## baddeleyite-type hafnium dioxide, nitrogen on the oxygen site next to tin on the hafnium site (NO–SnHf), most favourable atomic arrangement for each defect charge
DD-r2SCAN results
remark: not checked against measurements
ΔV_rel (q = +2, EF = EV): 1.7 Å^3
trace of the relaxation volume tensor for q = +2, EF at the CBM: 4.2 Å^3

## β-gallia (C2/m), aluminum on the gallium site next to lithium on the gallium site (AlGa–LiGa), charge +1, spin 3/2, on the Ga site with 4 O at a mean 1.84 Å and the Ga site with 6 O at a mean 2.00 Å, about C1 symmetry, nucleus: O with 1 Al at 1.94 Å, 1 Li at 1.94 Å and 1 Ga at 2.05 Å, with the most spin
HSE06 results
remark: the ground state is unsure
¹⁷O hyperfine coupling (Axx + Ayy + Azz)/3: -16.6 MHz
¹⁷O dipolar hyperfine coupling T (A∥ = a_iso + 2T): -44.3 MHz
¹⁷O nuclear quadrupole coupling e²Qq/h: -15.0 MHz
quadrupolar asymmetry parameter ηQ: 0.19
N↑ − N↓ in the atom's Voronoi cell: 0.913 electrons
local s-channel spin population (PAW-sphere projection): 0.013 electrons

## α-cristobalite SiO2(101) with 4.9 single silanols per nm², loss peak (mostly the O-H stretch of weakly hydrogen-bonded OH bonded to Si) in the infrared difference spectrum (after less before, reacting groups only, field normal to the surface, 20 cm-1 line width) of the step O-HfBr3* + H2S → O-HfBr2(SH)* + HBr (earlier: HfBr4 binds at O-H and loses Br as HBr), 1.6 nm² cell
r2SCAN+rVV10 results
remark: such values missed their lab check in r2SCAN+rVV10; the product may have lower forms
harmonic normal-mode frequency: 3627 1/cm

## reaction AlI* → Al* + I* on Al-terminated D023-ZrAl3(110)
rev-vdW-DF2 results
remark: this method puts whole depositions too far uphill
ΔE_rxn (species adsorbed separately): -0.43 eV

## wurtzite-structure AlN containing 4.17 at.% gallium and 4.17 at.% gadolinium relative to total cations, zero stress, single Al₄₄Ga₂Gd₂N₄₈ SQS, homogeneous polarization switching via the nonpolar h-BN-like phase
r2SCAN+rVV10 results
spontaneous polarization Ps (half the switched charge along c): 131.5 μC/cm2
average displacement of the anions with respect to the cations: 1.183 Å
effective charge per anion over the polarisation reversal path: -2.97 e

## non-crystalline In-Zn oxide of metal composition In:Zn = 1:2, O atom (neighbours Zn at 1.92 Å (which has 4 O), Zn at 1.93 Å (4 O), In at 2.08 Å (6 O)), non-defective cell, melt-quench realization 4, spectrum broadened by 1 eV, photon energies calibrated using the experimental ZnO peak
r2SCAN with half a core hole results
remark: not checked against measurements; a learned potential made the glass
σ_peak (O K-edge absorption, 1st of 3 peaks): 0.99 Mb
O K-edge absorption cross section at the 2nd of 3 peaks: 0.95 Mb
O K-edge absorption cross section at the 3rd of 3 peaks: 0.70 Mb

## In-Ga-Zn oxide (amorphous, 2:3:1 metal atomic ratio), O atom (bonded to 2 In and 2 Ga; 2.79 Å from the defect) at interstitial H (charge +1; as a hydroxyl; nearest metals Ga at 2.5 Å, Zn at 2.6 Å, Zn at 2.8 Å, In at 2.9 Å and In at 2.9 Å)
HSE06 on r2SCAN geometries results
remark: such values missed their lab check; a learned potential made the glass; the sign means little, as η is near 1
¹⁷O quadrupolar coupling constant C_Q: -2.87 MHz

## c-boron monoarsenide, iron in an interstitial position (Feᵢ), q = +1, 3 unpaired spins, without phonon-carrier scattering
r2SCAN + T-matrix and Boltzmann transport results
remark: this method missed its lab check on dopants that give free carriers; leaves out scattering by the defect's spin or reorientation; rough, as its electronic state depends on the k-points
defect concentration nd that lowers κL by 10% at room temperature: 3.9e+17 cm^-3
defect concentration nd that lowers κL by 50% at room temperature: 4.1e+18 cm^-3